MACE-MPA-0 (machine-learned potential) run on tantalum(III) nitride (space group P6_3/mmc) finished: ΔE relative to the WC-type structure = 95.70 meV atom⁻¹